HSE06 on r2SCAN geometries gives the recoil ejection of Hf from the surface of monoclinic-phase HfO2 (-111), bare prior to replacing O with 2 Cl (3.1 per square nanometre) (outward normal kick, Hf site with 4 Hf-O and 2 Hf-Cl bonds to the surface, 2.33 Å down from the uppermost atom, 1.31 nm² surface cell at 0 K) (remark: not checked against measurements) a neutral Hf removal energy at frozen geometry of 23.50 eV.